compound & symmetry & experiment & theory & formation energy from the elements [eV atom⁻¹] \\
\hline
Na2NiH6 & Fm-3m & - & r2SCAN meta-GGA & -0.25 \\
1T-zirconium disulfide & - & formation enthalpy -577.4 kJ/mol, or -1.995 eV/atom (hexagonal, 298 K) & r2SCAN meta-GGA & -1.80 \\
SmNiBi2 & P4/nmm & - & r2SCAN meta-GGA & -0.32 \\
NaLaTe$_2$ & #141 & - & r2SCAN+rVV10 & -1.64 \\
Zr2TlC & P63/mmc & - & r2SCAN+rVV10 & -0.78 \\
Sr$_2$Ni$_3$ & #164 & - & DFT (PBE) & -0.10 \\
CuGa$_3$S$_5$ & #5 & - & r2SCAN meta-GGA & -0.77 \\
cerium diphosphide & #14 & - & r2SCAN+rVV10 & -1.20 \\
VRh & P4/mmm & - & r2SCAN meta-GGA & -0.40 \\
YPt$_2$Sn & #194 & - & r2SCAN meta-GGA & -1.08 \\
MgHg & #221 & formation enthalpy -56.3 kJ/mol for MgHg (298 K, Knudsen effusion mass spectrometry) & DFT (PBE) & -0.23 \\
ReAlSi & #129 & - & r2SCAN meta-GGA & -0.52 \\
YBi$_2$O$_4$I & #123 & - & r2SCAN+D4 & -2.14 \\
Cd$_2$Al$_2$S$_5$ & #81 & - & r2SCAN+rVV10 & -1.02 \\
barium hydride fluoride & #62 & - & r2SCAN meta-GGA & -2.42 \\
NdIrGe3H & Cm & - & r2SCAN meta-GGA & -0.46 \\
Pt$_2$SnSb & #62 & - & r2SCAN meta-GGA & -0.52 \\
Hf$_2$Ge$_3$Sb & #63 & - & r2SCAN meta-GGA & -0.51 \\
LuY2Pt & Pnma & - & r2SCAN meta-GGA & -0.75 \\
Heusler Ni$_2$HfGa & - & - & r2SCAN meta-GGA & -0.55 \\
Li$_2$PtGa & #216 & - & DFT (PBE) & -0.66 \\
Y$_3$BPI & #156 & - & r2SCAN meta-GGA & -1.05 \\
YbMgNi$_4$ & #216 & - & r2SCAN+rVV10 & -0.26 \\
MoMnP & #62 & - & r2SCAN meta-GGA & -0.50 \\